{"formula": "amorphous InGaZnO4", "case": "O atom (bonded to 3 In and 1 Zn; 3.48 Å from the defect) at interstitial H (charge +1; as a hydroxyl; nearest metals Ga at 2.3 Å, Zn at 2.5 Å, Zn at 2.5 Å, In at 2.6 Å and Zn at 2.7 Å)", "xc": "r2SCAN meta-GGA", "remark": "such values missed their lab check; a learned potential made the glass", "quadrupole coupling C_Q of ¹⁷O [MHz]": 1.20, "field-gradient asymmetry η": 0.70}